{"compound": "hexagonal Ra3MgS3Br2", "space_group": "P6_3/mcm", "method": "DFT (r2SCAN)", "net magnetic moment [μB/atom]": 0.00}